DFT results

orthorhombic Ba$_2$Cu$_3$In [#69] was studied in DFT-r2SCAN, where its magnetic moment at the In site equals 0.05 μ_B. Within r2SCAN+rVV10, orthorhombic RbNpCl$_2$F$_6$ [#71] is found to have a magnetic moment at the Np site of 1.77 μ_B. Within r2SCAN+U+rVV10, triclinic BaMnGe$_2$Cl$_8$ [#2] is found to have a magnetic moment at the Mn site of 4.44 μ_B. monoclinic Co$_5$Ir [#12] was studied in DFT-r2SCAN, where its magnetic moment at the Ir site equals 0.80 μ_B. Within DFT-r2SCAN, tetragonal Ag$_2$RhF$_6$ [#136] is found to have a magnetic moment at the Ag site of 0.14 μ_B and a magnetic moment at the Rh site of 0.37 μ_B. tetragonal Sc$_3$ZrCu$_2$ [#99] was studied in DFT-r2SCAN, where its magnetic moment at the Zr site equals 0.07 μ_B. Ba3U2O7 [C2] was studied in r2SCAN+U, where its magnetic moment at the U site equals 1.64 μ_B. cubic ScMnRhPd [#216] was studied in DFT-r2SCAN, where its magnetic moment at the Sc site equals -0.05 μ_B, its magnetic moment at the Mn site equals 4.14 μ_B, its magnetic moment at the Rh site equals 0.36 μ_B and its magnetic moment at the Pd site equals 0.17 μ_B. Within DFT-r2SCAN, tetragonal RhPdPtCu [#99] is found to have a magnetic moment at the Rh site of 1.16 μ_B, a magnetic moment at the Pd site of 0.36 μ_B, a magnetic moment at the Pt site of 0.35 μ_B and a magnetic moment at the Cu site of 0.07 μ_B. trigonal CrPoBr [#156] was studied in r2SCAN+rVV10, where its magnetic moment at the Cr site equals 3.27 μ_B and its magnetic moment at the Po site equals -0.27 μ_B. In2Pa2S5 [Cmce] was studied in r2SCAN+rVV10, where its magnetic moment at the Pa site equals 0.77 μ_B. Within DFT-r2SCAN, ScTa2Co9 [R-3m] is found to have a magnetic moment at the Sc site of -0.32 μ_B. tetragonal CaLa$_2$SnO [#123] was studied in r2SCAN+rVV10, where its magnetic moment at the Ca site equals 0.05 μ_B and its magnetic moment at the La site equals 0.06 μ_B. rhombohedral U$_4$PS$_3$ [#166] was studied in DFT-r2SCAN, where its magnetic moment at the P site equals -0.09 μ_B and its magnetic moment at the S site equals -0.04 μ_B. monoclinic TiVO$_4$ [#14] was studied in r2SCAN+U, where its magnetic moment at the V site equals 0.78 μ_B. orthorhombic HfTi$_6$Sn [#38] was studied in DFT-r2SCAN, where its magnetic moment at the Hf site equals -0.12 μ_B and its magnetic moment at the Sn site equals -0.04 μ_B.